Computed values

Mg7Hf2Ni2 (Cmmm), (010) surface, slab: large / RPBE / adsorption energy of H by RPBE: -0.11 eV
ordered Ba₀.₂₅Ca₀.₇₅NiS₂O₈ (C2) / r2SCAN+U / volume: 12.5 Å³ per atom
α-CoSn₃ / LDA / shear modulus: 53 GPa / Young's modulus: 135 GPa [expt.: CoSn3 (phase not stated): Young's modulus = 98.5 GPa]
CdAlBiTe (R3m) / HSE06 / theoretical band gap: 0.56 eV
W₁₈O₄₉ (violet tungsten oxide) (P2/m) / r2SCAN+U+rVV10 / formation energy: -2.16 eV per atom [expt.: formation enthalpy = -13800 kJ/mol (monoclinic)]
LiMo₂O₄ (Imma) / r2SCAN+U / free energy of adsorbed OH: -1.36 eV / overpotential of oxygen evolution: 1.90 V / free energy of the step from OH to O: 0.29 eV
Li₄Tb₃Sn₄ (Immm), (121) face / r2SCAN (remark: on (121), with the saddle 0.19 eV below the gas) / barrier to splitting gaseous NH3 in r2SCAN: 0.00 eV
MgGa₂GeN₄ (I4̄2m) / LDA / net magnetic moment: 0.00 μB per atom
Nd₃IO₇ (C222₁), (011) face / r2SCAN (remark: 4f levels left out) / ionization potential: 4.91 eV
Ca₃MoO₆ (P2₁/c), (011) face / r2SCAN / surface energy: 1.10 J/m²
AlVO₃ (R3c) / HSE06 / largest atomic moment: 1.55 μB / magnetisation: 0.50 T / lead of parallel spins over the best other order: 5 meV per magnetic atom
ZrNi2Si3 (I4/mmm) / PBEsol / shear modulus: 102 GPa / Young's modulus: 256 GPa
Mg₂CdSeS₂ (Cmc2₁), bromine interstitial defect (Brᵢ) / the study of a defect (r2SCAN+rVV10, against HSE06's band edges) / defect's formation energy in mid-gap, under the growth that favours it: 2.07 eV / interstitial's formation energy in mid-gap, from its element: 0.99 eV
BaBS3 (P21/c) / G₀W₀@r2SCAN (with r2SCAN's spin-orbit coupling added) / theoretical least direct gap by G0W0 with spin-orbit coupling: 4.37 eV / theoretical excess of the least direct gap over the band gap by G0W0 with spin-orbit coupling: 0.07 eV
MgZr₄N₅ (I4/m) / LDA / theoretical band gap: 0.00 eV
Ta₂Cr₃Si (P6₃/mmc) / PBEsol / formation energy: -0.41 eV per atom
Li₂MgGeTe₄ (I4̄2m) / r2SCAN / volume: 31.0 Å³ per atom
AsTe (Fm-3m) / r2SCAN+rVV10 / elongation of the equilibrium shape: 1 / flatness of the equilibrium shape: 1 / mean surface energy of the equilibrium shape: 0.417 J/m² / formation energy of a 5 nm particle: 0.202 eV per atom / sphericity of the equilibrium shape: 0.96
BaTiV₂O₈ (P3̄m1) / r2SCAN / shear modulus: 37 GPa / Young's modulus: 95 GPa
Y3Au3Sb4 (I-43d) / r2SCAN+rVV10 / density: 9.30 g/cm³ / energy above competing phases: -51 meV/atom / cohesive energy: 4.48 eV/atom [expt.: density = 9.35 g/cm³ (directly measured density)]
Zr₅Pb₃S (P6₃/mcm), (112̄2) face / the study of adsorption in HSE06 (starting from r2SCAN's structures) / adsorption energy of H by HSE06: -1.19 eV
Mg₂Zn₇ (R3̄m) / r2SCAN / formation energy: -0.08 eV per atom
LaGd₃Mo₆O₂₄ (P1) / r2SCAN / bulk modulus: 65 GPa
Ag₂NiMnO₄ (P2/m) / r2SCAN+U / volume: 11.8 Å³ per atom